Formula, Symmetry, Case, Method, Remark, Specific surface energy [J/m^2], measured
M'-YTaO₄, -, "(010) surface plane, 16.3 Å film", MACE-MPA-0+D3(BJ) (machine-learned potential), -, 0.93, -
body-centered cubic Nb, -, "(111) surface plane, 4.7 Å film", PET-OMat-S (machine-learned potential), -, 2.39, "Nb (Im-3m): mean surface energy = 2.1 J/m² (high temperature, near melting point)"
AuBi₂, Fm3̄m, "(111) surface plane, 16.4 Å film", PBEsol, doubtful: it includes the strain energy of another functional's geometry, 0.57, -
In2AlP3, P-3m1, "(10-10) surface, 13.0 Å film", CHGNet 0.3.0 (machine-learned potential), -, 0.12, -
Li2IrReO6, R-3, "(11-20) surface, 7.7 Å film", LDA, doubtful: it includes the strain energy of another functional's geometry, 1.77, -
In₆Al, C2/m, "(100) surface plane, 11.7 Å film", r2SCAN+D3(BJ)-ATM, doubtful: it includes the strain energy of another functional's geometry, 0.46, -
WC-type MoP, -, "(112̄0) surface plane, 8.1 Å film", PET-OMat-S (machine-learned potential), -, 2.30, -
CuO, P42/mmc, "(101) surface, 10.1 Å film", PBEsol, -, 0.76, -